crystal  space group  method  energy of mixing from SrPdSe2 and SrNiSe2 in the Cmcm structure [meV/atom]
PdNiSr₂Se₄  C2/m  r2SCAN  4.167